Calculated properties

## MgZnSe2 (space group P-4m2), Hf on Mg's site, an ordered alloy
HSE06 results
Hf–Se nearest-neighbour bond length for charge +2: 2.53 Å
off-center displacement of Hf (charge state +2): 0.01 Å
Hf–Se nearest-neighbour bond length for charge +1: 2.58 Å
off-center displacement of Hf (charge state +1): 0.01 Å
Hf–Se nearest-neighbour bond length for charge 0: 2.53 Å
off-center displacement of Hf (charge state 0): 0.39 Å